First-principles data

| crystal | symmetry | system | functional | result | experiment |
|---|---|---|---|---|---|
| FeCoP | Pnma | (210) surface | DFT-r2SCAN | WF 4.75 eV | - |
| PtSnS | P213 | - | DFT-r2SCAN | density 9.80 g/cm3; E_hull (compound itself excluded from the hull) -97 meV/atom; atomization energy per atom 4.59 eV per atom | PtSnS (orthorhombic): density 10.06 g/cm³ (X-ray density) |
| CdSiAsP | I212121, orthorhombic | - | r2SCAN+rVV10 | cell volume per atom 22.3 Å³/atom | - |
| Li4Ni3Ti3Sb2O16 | Cm | - | r2SCAN+U | highest magnetic moment on any atom 1.67 Bohr magnetons; magnetization 0.00 T; energy gain of the FM state over the most stable alternative spin configuration -4 meV per magnetic atom | - |
| ZrNb2O7 | Pa-3, cubic | - | DFT-HSE06 | formation energy per atom -2.97 eV per atom | - |
| Mg3BiSb | P3m1, trigonal | - | r2SCAN+rVV10 | formation energy per atom -0.40 eV per atom | - |
| CuIn3P2Se2 | P-4m2, tetragonal | - | DFT-r2SCAN | computed minimum direct band gap 0.17 eV | - |
| Gd3YO6 | Ia-3, cubic | - | DFT-r2SCAN | formation energy per atom -3.77 eV per atom | - |